DD-r2SCANH with spin-orbit coupling gives AgCuS (Cmcm) a DD-r²SCANH direct–fundamental gap difference Eg,dir − Eg of 0.00 eV.
DD-r2SCANH with spin-orbit coupling gives LiAuF4 (P42/m) a DD-r²SCANH direct–fundamental gap difference Eg,dir − Eg of 0.01 eV.
DD-r2SCANH with spin-orbit coupling gives orthorhombic HgBrCl (No. 36) a DD-r²SCANH direct–fundamental gap difference Eg,dir − Eg of 0.03 eV.
DD-r2SCANH with spin-orbit coupling gives tetragonal GeS2 (I-42d) a DD-r²SCANH direct–fundamental gap difference Eg,dir − Eg of 0.33 eV.
DD-r2SCANH with spin-orbit coupling gives KAu3S2 (P-3m1) a DD-r²SCANH direct–fundamental gap difference Eg,dir − Eg of 0.51 eV.
DD-r2SCANH predicts that Mg3SiO4F2 (Pnma) has a DD-r²SCANH direct–fundamental gap difference Eg,dir − Eg of 0.00 eV.
DD-r2SCANH with spin-orbit coupling predicts that orthorhombic Au3SBr (No. 51) has a DD-r²SCANH direct–fundamental gap difference Eg,dir − Eg of 0.38 eV.
DD-r2SCANH with spin-orbit coupling gives monoclinic BiAlO3 (bismuth aluminum oxide) (No. 8) a DD-r²SCANH direct–fundamental gap difference Eg,dir − Eg of 0.48 eV.
DD-r2SCANH with spin-orbit coupling predicts that cubic CsRbPoF6 (No. 216) has a DD-r²SCANH direct–fundamental gap difference Eg,dir − Eg of 0.26 eV.
DD-r2SCANH with spin-orbit coupling predicts that orthorhombic Bi2TeO6 (No. 64) has a DD-r²SCANH direct–fundamental gap difference Eg,dir − Eg of 0.03 eV.
DD-r2SCANH with spin-orbit coupling predicts that hexagonal RbMg(CO3)F (No. 189) has a DD-r²SCANH direct–fundamental gap difference Eg,dir − Eg of 0.02 eV.
DD-r2SCANH with spin-orbit coupling gives MgZrF6 (Fm-3m) a DD-r²SCANH direct–fundamental gap difference Eg,dir − Eg of 0.00 eV.
DD-r2SCANH with spin-orbit coupling gives MgIn2S4 (P-3m1) a DD-r²SCANH direct–fundamental gap difference Eg,dir − Eg of 0.00 eV.
DD-r2SCANH with spin-orbit coupling gives K2Cd(N3)4 (I-42m) a DD-r²SCANH direct–fundamental gap difference Eg,dir − Eg of 0.02 eV.
DD-r2SCANH with spin-orbit coupling predicts that orthorhombic SbSBr (No. 62) has a DD-r²SCANH direct–fundamental gap difference Eg,dir − Eg of 0.13 eV.
DD-r2SCANH with spin-orbit coupling gives rhombohedral SrHfF6 (strontium hafnium fluoride) (No. 166) a DD-r²SCANH direct–fundamental gap difference Eg,dir − Eg of 0.00 eV.
DD-r2SCANH with spin-orbit coupling predicts that Sr5CaAl2O8F2 (Fmm2) has a DD-r²SCANH direct–fundamental gap difference Eg,dir − Eg of 0.42 eV.
DD-r2SCANH with spin-orbit coupling gives rhombohedral Ra2BiTaO6 (radium bismuth tantalum oxide) (No. 148) a DD-r²SCANH direct–fundamental gap difference Eg,dir − Eg of 0.01 eV.
DD-r2SCANH predicts that KAlSiO4 (P63) has a DD-r²SCANH direct–fundamental gap difference Eg,dir − Eg of 0.08 eV.
DD-r2SCANH with spin-orbit coupling predicts that orthorhombic CdSnSeBr2 (No. 63) has a DD-r²SCANH direct–fundamental gap difference Eg,dir − Eg of 0.13 eV.
DD-r2SCANH with spin-orbit coupling gives trigonal Rb2Bi2ZrSe6 (rubidium bismuth zirconium selenide) (No. 162) a DD-r²SCANH direct–fundamental gap difference Eg,dir − Eg of 0.00 eV.
DD-r2SCANH with spin-orbit coupling gives monoclinic LuSbO4 (No. 15) a DD-r²SCANH direct–fundamental gap difference Eg,dir − Eg of 0.09 eV.
DD-r2SCANH with spin-orbit coupling predicts that cubic Cs2CuScBr6 (cesium copper scandium bromide) (No. 225) has a DD-r²SCANH direct–fundamental gap difference Eg,dir − Eg of 0.10 eV.
DD-r2SCANH with spin-orbit coupling predicts that monoclinic AgP2 (silver phosphide) (No. 14) has a DD-r²SCANH direct–fundamental gap difference Eg,dir − Eg of 0.08 eV.
DD-r2SCANH with spin-orbit coupling gives rhombohedral CsRb2Au3As2 (cesium rubidium gold arsenide) (No. 166) a DD-r²SCANH direct–fundamental gap difference Eg,dir − Eg of 0.07 eV.
DD-r2SCANH with spin-orbit coupling predicts that WO3 (P4/nmm) has a DD-r²SCANH direct–fundamental gap difference Eg,dir − Eg of 0.00 eV.
DD-r2SCANH with spin-orbit coupling predicts that CsLi2F3 (Cmc21) has a DD-r²SCANH direct–fundamental gap difference Eg,dir − Eg of 0.00 eV.
DD-r2SCANH with spin-orbit coupling gives tetragonal KTlAl2Se4 (potassium thallium aluminum selenide) (No. 97) a DD-r²SCANH direct–fundamental gap difference Eg,dir − Eg of 0.06 eV.
DD-r2SCANH with spin-orbit coupling predicts that monoclinic ZnBe2MoN4 (zinc beryllium molybdenum nitride) (No. 7) has a DD-r²SCANH direct–fundamental gap difference Eg,dir − Eg of 0.02 eV.
DD-r2SCANH with spin-orbit coupling gives orthorhombic Ca2GeO4 (No. 62) a DD-r²SCANH direct–fundamental gap difference Eg,dir − Eg of 0.06 eV.
DD-r2SCANH predicts that rhombohedral K3Sc(O2)3 (No. 167) has a DD-r²SCANH direct–fundamental gap difference Eg,dir − Eg of 0.00 eV.
DD-r2SCANH gives tetragonal K2MgCl4 (potassium magnesium chloride) (No. 139) a DD-r²SCANH direct–fundamental gap difference Eg,dir − Eg of 0.26 eV.